Simulation summary

formula, space group, system, functional, remark, result
V_Si near the interface of SiO2 on strain-relaxed Si0.75Ge0.25(001), -, "in the Si0.75Ge0.25, 3.8 Å away from interface 1, site bonded to 1 germanium and 3 silicon atoms", DFT-r2SCAN, one site in one model; one charge is only metastable; includes a wider rearrangement of the stack; the defect moves or rebonds away from this site; not converged with the cell's size; the same calculation in HSE06 missed its lab check, transition level above valence band of Si0.75Ge0.25 (0/-1) 0.85 eV
SiO2, "P41212, #92", "tetragonal α-cristobalite, [100] tension, other five stress components relaxed", DFT-r2SCAN, -, "transverse strain (along [010], at 17.5% tensile strain) 0.9 %; transverse strain (along [010], at 20% tensile strain) 1.2 %; transverse strain (along [010], at 22.5% tensile strain) 1.5 %; transverse strain (along [010], at 25% tensile strain) 1.8 %; transverse strain (along [010], at 27.5% tensile strain) 2.2 %; transverse strain (along [010], at 30% tensile strain) 2.6 %"
non-crystalline InGaZnO4, -, "one N2 molecule, at one supercell's bottleneck, with a closest N–O contact of 1.60 Å and its centre 1.98 Å from the nearest atom of the empty host", r²SCAN+rVV10, "not checked against measurements; a learned potential made the glass; bonds of the glass change; the gas reacts beyond the saddle; the gas is partly an ion, which semilocal DFT favours; a lower path may be missing", "barrier to permeation (highest point of the easiest path through the glass, relative to the free gas) 3.60 eV; barrier to diffusion (highest point of the easiest path through the glass, relative to the lowest site) 2.50 eV; zero-point correction to the barrier to permeation 0.07 eV"
rutile SnO2, P42/mnm, "Ga on Sn's site next to a vacancy of O, charge +2, spin 1/2, about Cs symmetry, nucleus: Sn with 6 O at 2.05 to 2.11 Å, 4.7 Å from the atom with the most spin, mean of 2 alike", DD-PBE0 on HSE06 geometries, the isotropic part lacks core polarization, isotropic ¹¹⁹Sn hyperfine coupling a 19.3 MHz; axial ¹¹⁹Sn hyperfine coupling b (A∥ = a + 2b) -1.45 MHz
the reaction N2H4* → 2 NH2* on Ir(111) precovered with 1.9 (EtCp) per nm², -, 1.61 nm² cell, optB88-vdW//rev-vdW-DF2, the same calculation in rev-vdW-DF2 missed its lab check on clean surfaces' barriers; the clean surface's cell may differ in width, "energy of the transition state less that on the clean surface, both relative to the gas 0.53 eV"
Al3Sc, "Pm-3m, #221", "Y diffusion via vacancies, from substitutional Y on the Al sublattice plus an Al vacancy, the most stable pair having Y on an Sc site", PBEsol on r²SCAN geometries, not checked against measurements; the host rearranges differently round the pair and the lone vacancy, solute-vacancy binding energy (positive if they attract) 0.72 eV
Zr-doped Rh Σ5 (210)[001] symmetric tilt grain boundary (fcc), -, solute coverage of one atom per 0.81 nm², DFT-r2SCAN, only its sign was checked against measurements; the host has moments that may be an artifact, Rice-Wang change in the work of separation per solute atom (negative if embrittling) (solute at its most stable site on either fracture surface) 0.14 eV; change in the work of separation per area (solute at its most stable site on either fracture surface) 0.03 J/m²
"MeOH adsorbed on Ge(111), with one Cl on each top Ge atom", -, "molecular adsorption, coverage 0.80 nm⁻²", r²SCAN+rVV10, -, net Bader charge on the adsorbate -0.01 e; vacuum level shift on adsorption 0.22 eV
non-crystalline As2Se3, -, "reaction As-Se + HCl → As-Cl + H-Se of one molecule with one As-Se bond, attack on As bonded to 3 Se, cleaving one typical 2.41 Å bond to Se that bridges 2 As at 93°", r²SCAN on r²SCAN+rVV10 geometries, the same calculation in r2SCAN+rVV10 missed its lab check on reaction energies; a learned potential made the glass, "reaction energy (from the free gas and the empty glass, negative if favourable) 0.70 eV"
wurtzite BeO, "P63mc, #186", Cd substitutional on Be (CdBe), DD-RSH-CAM, a charge may not be stable; the host's gap may be too wide, transition level above valence band (0/-1) 9.65 eV; transition level below conduction band (0/-1) 2.01 eV; transition level above valence band (-1/-2) 9.69 eV; transition level below conduction band (-1/-2) 1.97 eV
product complex of the gas-phase abstraction Cu(Me-amd) + O → Cu(CH3NC(CH2)NCH3) + OH, -, "triplet; Me-amd: N,N'-dimethylacetamidinate", ωB97X-D3(BJ), -, C-H distance (bond that the reaction breaks) 6.02 Å; C-H Mayer bond order (bond that the reaction breaks) 0.00; O-H distance (bond that the reaction forms) 0.96 Å; O-H Mayer bond order (bond that the reaction forms) 0.96
extra Co atom in amorphous SiOₓ with x = 1.75, -, midgap Fermi level, PBEsol on r²SCAN geometries, not checked against measurements; the glass is a bond-switching model, most stable charge state 0.00 e
In4AsP3, "P-43m, #215", "interstitial Pd atom (Pd_i), ordered alloy", DD-RSH-CAM, a lower state may be missing; less sure for a partly filled d or f shell; this method missed its lab check, transition level above valence band (+1/0) 0.15 eV; transition level below conduction band (+1/0) 1.02 eV
NbN, P-6m2, "F migration by the interstitial mechanism, at the highest saddle for diffusion in three dimensions, F next to 4 Nb and 3 N, host N displaced off the lattice sites", DFT-r2SCAN, -, shortest F-Nb distance 1.97 Å; shortest F-N distance 1.98 Å; distance of F from the nearest ideal N site (a vacated one) 1.16 Å; length of F's hop 1.97 Å
amorphous indium-zinc oxide (5:1 In:Zn), -, "O atom (neighbours Zn at 2.00 Å (which has 4 O), In at 2.11 Å (5 O), In at 2.19 Å (6 O), In at 2.41 Å (5 O); 3.24 Å from the defect) at an O vacancy (charge 0; the missing O was bonded to 3 In; nearest metals In at 1.7 Å, In at 1.8 Å, In at 2.1 Å, In at 3.5 Å and In at 3.8 Å)", DFT-r2SCAN, not checked against measurements; a learned potential made the glass; it may ionize in a larger cell; with the core hole its sign may differ, initial-state O 1s binding-energy shift (relative to its element's mean in the defect-free film) 0.25 eV; initial-state O 1s binding-energy shift (relative to the same atom without the defect) 0.28 eV
cubic SrTiO3, "Pm-3m, #221", Rh substitutional on Sr (RhSr), G0W0 from r²SCAN + r²SCAN relaxation energies, less sure for a partly filled d or f shell; the host's gap is unsure; not converged with the cell's size; not checked against measurements, transition level above valence band (+3/+2) 0.54 eV; transition level above valence band (+2/+1) 0.72 eV
gaseous Ir(O)H2, -, name: dihydridooxoiridium, binary-encounter-Bethe (BEB) theory on G0W0 levels//ωB97X-D3(BJ), not checked against measurements, total electron-impact ionization cross section at 70 eV 8.56 Å²; total electron-impact ionization cross section at 100 eV 8.46 Å²; total electron-impact ionization cross section at 200 eV 6.94 Å²; total electron-impact ionization cross section at 500 eV 4.21 Å²; total electron-impact ionization cross section at 1000 eV 2.58 Å²
4H-SiC, P63mc, "S on C's site next to vanadium (V, which isn't a vacancy) on Si's site, 4H polytype, charge 0, spin 3/2, on the quasi-cubic site of C and the quasi-cubic site of Si, about Cs symmetry, nucleus: V with 4 C at 2.02 to 2.49 Å and 1 S at 2.30 Å, part of the defect and with the most spin", DFT-HSE06, -, net spin on the atom (in its Voronoi cell) 2.270 electrons; net s spin on the atom (in its PAW sphere) 0.016 electrons; net p spin on the atom (in its PAW sphere) 0.032 electrons; net d spin on the atom (in its PAW sphere) 2.101 electrons
reaction Si3H8* → SiH3SiH2* + SiH3* on Ni-terminated δ-Ni2Si(100) (axes b < a < c) precovered with 2.9 CH2CHCH2 per nm², -, supercell area of 1.05 nm², RPBE//rev-vdW-DF2, "the layer rearranges into a higher form than its reference, and a lower one may exist; an adsorbate has partly split", reverse activation barrier from the separately adsorbed products 1.44 eV
alpha-GaN, -, "complex formed by a Be substitutional on Ga and a Ga monovacancy (BeGa–VGa), charge -1, spin 3/2, about C1 symmetry, nucleus: Ga with 4 N at 1.93 to 1.95 Å, 3.93 Å from the atom with the most spin", DD-PBE0 on HSE06 geometries, "the sign means little, as η is near 1", quadrupole coupling eQVzz/h of ⁶⁹Ga -9.14 MHz
ZB InP, -, "Si substitutional on P (SiP), charge 0, spin 1/2, about Cs symmetry, nucleus: In with 3 P at 2.54 to 2.56 Å and 1 Si at 2.65 Å, 2.65 Å from the atom with the most spin", DD-PBE0 on HSE06 geometries, sensitive to the k-mesh, net spin on the atom (in its Voronoi cell) 0.069 electrons
amorphous indium-zinc oxide (1:2 In:Zn), -, "O atom (bonded to 1 In and 3 Zn; 3.32 Å from the defect) at an O vacancy with one H 2.6 Å away (charge -1; as H on metal; the missing O was bonded to 2 In and 1 Zn; the metals nearest to the vacant site are Zn at 1.7 Å, In at 1.7 Å, In at 1.9 Å, In at 3.2 Å and Zn at 3.7 Å)", HSE06 on r²SCAN geometries, "such values missed their lab check; a learned potential made the glass; metals trap two of the electrons, and in HSE06 such forms are almost never as stable as charge +1", quadrupole coupling C_Q of ¹⁷O -3.06 MHz
amorphous phase of In-Ga-Zn-O with 4:1:1 cation stoichiometry, -, "O atom (bonded to 3 In and 1 Zn at 2.05 to 2.32 Å), undefected host, quenched structure no. 7", DFT-r2SCAN, such values missed their lab check; a learned potential made the glass, quadrupole coupling C_Q of ¹⁷O -1.56 MHz; field-gradient asymmetry η 0.67
step TaI* → Ta* + I* on the Si-terminated TaSi2(10-12) surface with a Si precoverage of 15.7 nm⁻², -, supercell area of 1.53 nm², harmonic transition-state theory on rev-vdW-DF2, "this method missed its lab check on clean surfaces' barriers; the surface itself rearranges; the layer rearranges into a lower form than its reference; an adsorbed state may be short-lived; counts from the reactant's rearranged layer; the top may be too high, as its layer is in a higher form than the reactant's; the layer is metastable", "log10 of the backward rate constant in s⁻¹ (300 °C, per site at unit coverages) 9.6"